α-cristobalite SiO2(101) with 4.9 single silanols per nm², band of the Si-O stretch of OH bonded to Si (mixed with the bend of OH bonded to Si; motion of the slab's own bonds; 5 modes per cell) at the reacting site before the step Hf-O-H* + AlMe3 → Hf-O-AlMe2* + CH4 (earlier: HfCl4 binds at O-H and loses Cl as HCl, then H2O replaces the grafted group's Cl with OH, releasing HCl (three times)), 1.6 nm² cell by r²SCAN+rVV10 (remark: such values missed their lab check in r2SCAN+rVV10) → harmonic wave number of the lowest-energy mode in the band 892 cm⁻¹, highest harmonic normal-mode frequency within the band 962 cm⁻¹, harmonic infrared absorption frequency for surface-normal polarisation 935 cm⁻¹, infrared absorption wavenumber (harmonic approx., in-plane field) 927 cm⁻¹